Computed values

[PBEsol] delafossite PdCoO2 (space group R-3m), Cu substituting for Pd, 1 in 7: substitutional energy = 0.09 eV
[HSE06] δ-Pd2Al3 (space group P-3m1), Si incorporated on the Pd sublattice, substituted fraction x = 1/18: substitutional energy = 2.70 eV
[r2SCAN+SOC] NbVC (space group P3m1), P incorporated on the C sublattice (next to 6 V), substituted fraction x = 1/12: substitutional energy = 0.89 eV
[AM05] ordered InAs0.5Sb0.5 (space group P1), Sn incorporated on the Sb sublattice (site 1 of 2), substituted fraction x = 1/8 (remark: doubtful: it includes the strain energy of another functional's geometry): substitutional energy = 0.85 eV
[PBEsol] Hg5SSeTe3 (space group Cm), Bi substituting for Te (site 3 of 3), 1 in 9: substitutional energy = 1.10 eV
[optB88-vdW] Sc4BiAs2 (space group P21/m), Sb incorporated on the Bi sublattice, substituted fraction x = 1/4 (remark: doubtful: it includes the strain energy of another functional's geometry): substitutional energy = -0.54 eV
[PET-OMat-S (machine-learned potential)] wurtz-stannite Ag2CdSiS4, Zn incorporated on the Ag sublattice, substituted fraction x = 1/8: substitutional energy = -0.35 eV
[r2SCAN] Sb4Te3 (space group R-3m), Cr incorporated on the Sb sublattice (3-fold site), substituted fraction x = 1/16: substitutional energy = 0.90 eV
[PBEsol] Ce3TiSb5 (space group P63/mcm), Cd incorporated on the Sb sublattice (8-fold site), substituted fraction x = 1/20: substitutional energy = 1.04 eV
[MACE-MPA-0 (machine-learned potential)] B8 aluminium arsenide, Si incorporated on the Al sublattice, substituted fraction x = 1/18: substitutional energy = 0.93 eV
[PBEsol] Ca2SnO4 (dicalcium stannate) (space group Pbam), Nb incorporated on the Sn sublattice, substituted fraction x = 1/4: substitutional energy = -2.42 eV
[r2SCAN+SOC] Sc5Ga3 (space group C2/m), Hf incorporated on the Sc sublattice (site 3 of 4), substituted fraction x = 1/20 (remark: doubtful: it includes the strain energy of another functional's geometry): substitutional energy = 0.31 eV
[r2SCAN] BeZn3Se4 (space group R3m), Cl substituting for Se (site 4 of 4), 1 in 16: substitutional energy = 1.71 eV
[PBEsol] CuAl2O4 (copper(II) aluminate) (space group I41/amd), Na incorporated on the Al sublattice, substituted fraction x = 1/8: substitutional energy = 6.47 eV
[r2SCAN] Rh2NiAl (space group Fm-3m), Cu incorporated on the Ni sublattice, substituted fraction x = 1/8 (remark: doubtful): substitutional energy = -0.14 eV
[BEEF-vdW] ordered Hf1.5Zr0.5N (space group P-3m1), Mo incorporated on the Zr sublattice, substituted fraction x = 1/6: substitutional energy = 1.32 eV